{"compound": "bare, unpassivated (10-10) GaN", "system": "O atom (bonded to C, and to Ga of the surface) of intact adsorbed HCOOH, coverage 1.01 per nm²", "method": "r2SCAN+rVV10", "remark": "at best metastable, as a reacted form is lower", "bond length O-C [Å]": 1.40, "bond length O-Ga (to the surface) [Å]": 1.86, "height above the adsorbate-free surface's top heavy atom [Å]": 1.7}
{"compound": "bare W(110)", "system": "O atom (in C11H10Co2O5; bonded to C, and to 3 W of the surface) of the adsorbed product of the step CCTBA → CO* + C11H10Co2O5* (CCTBA dissociates at its Co-C bond), coverage 0.88 per nm²", "method": "r2SCAN+rVV10", "remark": "the product may have lower forms", "bond length O-C [Å]": 1.36, "shortest bond length O-W (to the surface) [Å]": 2.31, "longest bond length O-W (to the surface) [Å]": 2.33, "height above the adsorbate-free surface's top heavy atom [Å]": 1.6}
{"compound": "pristine platinum (111) substrate", "system": "O atom (in C4O4W; bonded to C; one of 4 alike) of the adsorbed product of the step W(CO)5* → W(CO)4* + CO* (earlier: W(CO)6 dissociates at its bond to CO), coverage 0.94 per nm²", "method": "r2SCAN+rVV10", "remark": "the program warned about the relaxation's electronic state; the product may have lower forms", "bond length O-C [Å]": 1.15, "height above the adsorbate-free surface's top heavy atom [Å]": 3.0}
{"compound": "4H-silicon carbide", "space_group": "P6_3mc", "system": "O_i-Sc_Si complex, 4H polytype, charge +1, C1 but nearly Cs symmetry", "method": "PBEsol at r2SCAN's lattice", "remark": "the ground state's spin is unsure", "bond length O-C (at the defect) [Å]": 1.371}
{"compound": "hydroxylated (111)-oriented slab of bixbyite In2O3 with 3.4 bridged OH groups per nm²", "system": "O atom (in C9H21O3Ti; bonded to C and Ti, and to In of the surface; one of 2 alike) of the adsorbed product of the step O-H* + Ti(OiPr)4 → O-Ti(OiPr)3* + iPrOH, coverage 0.56 per nm²", "method": "r2SCAN+rVV10", "remark": "the product may have lower forms", "bond length O-C [Å]": 1.45, "bond length O-Ti [Å]": 1.88, "bond length O-In (to the surface) [Å]": 2.30, "height above the adsorbate-free surface's top heavy atom [Å]": 0.8}
{"compound": "pristine cobalt (0001) substrate", "system": "O atom (bonded to C, and to 3 Co of the surface) of intact adsorbed acetone, coverage 1.19 per nm²", "method": "r2SCAN+rVV10", "bond length O-C [Å]": 1.37, "shortest bond length O-Co (to the surface) [Å]": 2.02, "longest bond length O-Co (to the surface) [Å]": 2.06, "height above the adsorbate-free surface's top heavy atom [Å]": 1.5}
{"compound": "dried a-SiO2 slab with a free OH coverage of 1.4 nm⁻² and strained Si exposed at the surface", "system": "O atom (bonded to C; one of 2 alike) of intact adsorbed CoCp(CO)2, coverage 0.69 per nm²", "method": "r2SCAN+rVV10", "remark": "one small patch, and a learned potential made the glass; the surface is metastable, as it has a lower form; at best metastable, as a reacted form is lower", "bond length O-C [Å]": 1.14, "height above the adsorbate-free surface's top heavy atom [Å]": 0.3}
{"compound": "C (carbon)", "space_group": "Fd-3m", "system": "O_C-Ge_C complex, charge -1, C1 symmetry", "method": "RPBE at r2SCAN's lattice", "bond length O-C (at the defect) [Å]": 1.313}
{"compound": "hydroxylated α-Al2O3(0001), with 15.3 bridging OH per nm²", "system": "O atom (bonded to C and Nb; accepting 2 H bonds from O; one of 5 alike) of intact adsorbed Nb(OEt)5, coverage 0.73 per nm²", "method": "r2SCAN+rVV10", "bond length O-C [Å]": 1.42, "bond length O-Nb [Å]": 1.98, "shortest hydrogen-bond length from H to its acceptor (accepted from O) [Å]": 1.74, "height above the adsorbate-free surface's top heavy atom [Å]": 2.3}
{"compound": "OH-terminated amorphous InGaZnO4 (6.9 OH nm⁻²)", "system": "O atom (in C6H15O3Ti; bonded to C and Ti) of the adsorbed product of the step O-Ti(OiPr)3* + H2O → O-Ti(OH)(OiPr)2* + iPrOH (earlier: Ti(OiPr)4 binds at O-H and loses OiPr as iPrOH), coverage 0.86 per nm²", "method": "r2SCAN+rVV10", "remark": "one small patch, and a learned potential made the glass; the surface is metastable, as it has a lower form; the product may have lower forms", "bond length O-C [Å]": 1.42, "bond length O-Ti [Å]": 1.81, "height above the adsorbate-free surface's top heavy atom [Å]": 1.6}
{"compound": "bare Ge(100), with buckled dimers (p(2×2))", "system": "O atom (in C4H10AlO; bonded to C and Al, and to Ge of the surface) of the adsorbed product of the step AlMe2(OiPr) → AlMe(OiPr)* + Me*, coverage 0.78 per nm²", "method": "r2SCAN+rVV10", "remark": "the product may have lower forms", "bond length O-C [Å]": 1.46, "bond length O-Al [Å]": 1.80, "bond length O-Ge (to the surface) [Å]": 2.03, "height above the adsorbate-free surface's top heavy atom [Å]": 1.1}
{"compound": "bare, unpassivated (10-10) AlN", "system": "O atom (bonded to C; one of 2 alike) of intact adsorbed W(CO)6, coverage 1.08 per nm²", "method": "r2SCAN+rVV10", "remark": "at best metastable, as a reacted form is lower; a bond of the surface opens", "bond length O-C [Å]": 1.14, "height above the adsorbate-free surface's top heavy atom [Å]": 5.3}
{"compound": "pristine aluminum (111) substrate", "system": "O atom (in C11H10Co2O5; bonded to C; one of 5 alike) of the adsorbed product of the step CCTBA → CO* + C11H10Co2O5* (CCTBA dissociates at its Co-C bond), coverage 0.91 per nm²", "method": "r2SCAN+rVV10", "remark": "the product may have lower forms", "bond length O-C [Å]": 1.15, "height above the adsorbate-free surface's top heavy atom [Å]": 2.8}
{"compound": "ZrO2(001) (monoclinic, hydroxylated, bridging OH at 7.5 nm⁻²)", "system": "O atom (in C4H10AlO; bonded to C and Al, and to Zr of the surface) of the adsorbed product of the step O-H* + AlMe2(OiPr) → O-AlMe(OiPr)* + CH4, coverage 0.93 per nm²", "method": "r2SCAN+rVV10", "remark": "the product may have lower forms", "bond length O-C [Å]": 1.44, "bond length O-Al [Å]": 1.86, "bond length O-Zr (to the surface) [Å]": 2.22, "height above the adsorbate-free surface's top heavy atom [Å]": 0.8}